According to HSE06 on r2SCAN geometries, an extra Zn atom in amorphous Nb2O5 (charge +2, Fermi level at mid-gap, mean over cells' lowest sites) (remark: not checked against measurements; a learned potential made the glass) has a solution energy (against a free Zn atom) of -4.09 eV.

According to PBEsol on r2SCAN geometries, Ta_{V} in V2N in P-31m (remark: not checked against measurements) has a solution energy (against bulk Ta and bulk V) of 0.48 eV.

At the r²SCAN level, Bi on Al's site in Ru2Al3 in I4/mmm (the lowest of the inequivalent sites) (remark: not checked against measurements) shows a solution energy (against bulk Bi and bulk Al) of 3.06 eV.

According to r²SCAN, Ir_{Mo} in MoC in P-6m2 (remark: not checked against measurements) has a solution energy (against bulk Ir and bulk Mo) of 1.54 eV.

According to PBEsol on r2SCAN geometries, Os_{i} in Ta2N in P-31m (remark: not checked against measurements) has a solution energy (against bulk Os) of 6.41 eV.

At the optB86b-vdW on r2SCAN geometries level, Co_{Ti} in TiSi in Pnma (remark: not checked against measurements) shows a solution energy (against bulk Co and bulk Ti) of 2.30 eV.

At the r²SCAN level, Sb_{Ta} in TaSi2 in P6222 (rich limits from the elemental reference phases or the onset of spontaneous vacancy formation, neglecting secondary compound phases) (remark: not checked against measurements) shows a solution energy (Ta-rich, Sb from bulk Sb) of 6.49 eV and a solution energy (Si-rich, Sb from bulk Sb) of 5.11 eV.

According to r²SCAN, interstitial O in Nb2N in P-31m (most stable site, O next to 6 Nb and 2 N, O taken from H2O with release of H2) (remark: not checked against measurements) has a solution energy (without zero-point energy) of -0.20 eV and a solution energy (with zero-point energy) of -0.43 eV.

According to PBEsol on r2SCAN geometries, an extra Si atom in amorphous Ir45Ta55 (relaxed from the largest voids, mean over sites) (remark: not checked against measurements; a learned potential made the glass) has a solution energy (against bulk Si) of -1.17 eV and a solution energy at the easiest hop's saddle (against bulk Si) of 0.10 eV.

According to HSE06 on r2SCAN geometries, an added Ir atom in a-AlN (q = 0, average of the lowest-energy sites of the cells) (remark: not checked against measurements; a learned potential made the glass) has a solution energy (against a free Ir atom) of -4.34 eV.

According to DD-PBE0 on r2SCAN geometries, a single Ge impurity in phosphosilicate glass at 1 P : 8 Si (q = 0, average of the lowest-energy sites of the cells) (remark: not checked against measurements; the glass is a bond-switching model) has a solution energy (against a free Ge atom) of -1.77 eV.

At the r2SCAN on r2SCAN+rVV10 geometries level, one NH3 molecule in GeS2 in non-crystalline form (lowest-energy interstitial site of one cell, centre 2.07 Å from the nearest pristine host atom, shortest contact with the host N···Ge 1.98 Å) (remark: not checked against measurements; a learned potential made the glass; bonds of the glass change) shows a solution energy (from the free gas, negative if bound) of -1.04 eV.

According to PBEsol on r2SCAN geometries, Y_{Si} in Ni2Si in Pnma (remark: not checked against measurements) has a solution energy (against bulk Y and bulk Si) of 2.23 eV.

According to r²SCAN, B trapped at a vacancy of C in Mo2C in Pbcn (B next to 6 Mo, including the vacancy's formation, B taken from α-rhombohedral B, removed C referred to the pure element) (remark: not checked against measurements) has a solution energy (without zero-point energy) of -0.04 eV.

According to DD-PBE0 on r2SCAN geometries, an extra Ir atom in organosilicate glass (SiCOH) with one methyl group to each Si (charge +1, Fermi level at mid-gap, mean over cells' lowest sites) (remark: not checked against measurements; the glass is a bond-switching model) has a solution energy (against a free Ir atom) of -1.77 eV.

According to RPBE on r2SCAN geometries, Cd_{Ti} in TiTaN2 in I41/amd (chemically ordered alloy) (remark: not checked against measurements) has a solution energy (against bulk Cd and bulk Ti) of 5.22 eV.